ωB97X-D3(BJ) run on gaseous Mn(SiH3)(CO)5⁻, doublet, anion of: pentacarbonyl(silyl)manganese finished: lowest Hirshfeld spin population on one carbonyl ligand = 0.00, highest Hirshfeld spin population on one carbonyl ligand = 0.42